{"compound": "near-interface arsenic vacancy in the HfO2/In-terminated InAs(001) stack", "system": "5.0 Å into the InAs from interface 1, the upper cation-terminated (001) face of InAs against HfO2, at a site bonded to 4 In", "method": "HISS", "remark": "one site in one model; shallow levels aren't counted", "q(EF = E_VBM), InAs [e]": 3, "most stable defect charge when the Fermi energy is at the bottom of the InAs conduction band [e]": 1}